First-principles data

Crystal & Space group & System & Method & Static dielectric constant & expt. \\
\hline
Mg3Zn3S2Te3Se & Cm & +1% uniaxial strain along [010] & GGA-PBEsol & 9 & - \\
LiLuS$_{2}$ & R$\bar{3}$m, rhombohedral & - & GGA-PBEsol & 17 & - \\
Na2LiOCl & P4/mmm & - & GGA-PBEsol & 10 & - \\
Sn3SiS8 & P-4 & - & GGA-PBEsol & 10 & - \\
monoclinic LaNbO$_{4}$ & - & -1% biaxial strain in the (010) plane & GGA-PBEsol & 23 & unstrained LaNbO4 (C2/c): static permittivity 19.3 (microwave dielectric ceramic) \\
BaLa$_{2}$SnO$_{6}$ & R3, rhombohedral & +3% uniaxial strain along [0001] & r²SCAN & 19 & - \\
tetragonal KN$_{3}$ & - & - & r2SCAN+D3(BJ) & 5 & static permittivity 6.9 \\
CsInW2O8 & P-3m1 & - & GGA-PBEsol & 6 & - \\